solid Cr(C11H14)(CO)3 (C11H14 has SMILES CC1Cc2ccccc2C1C), molecular crystal, space group P212121, 4 formula units per primitive cell / rev-vdW-DF2 (remark: this method missed its lab check on differences between like compounds) / zero-point energy change on sublimation: -4.2 kJ mol⁻¹
sublimation Os2(C5Me5)2H4(s) → Os2(C5Me5)2H4(g), molecular crystal, space group P2/c, 2 formula units per primitive cell / rev-vdW-DF2 (remark: this method missed its lab check on differences between like compounds) / zero-point energy change on sublimation: 0.8 kJ mol⁻¹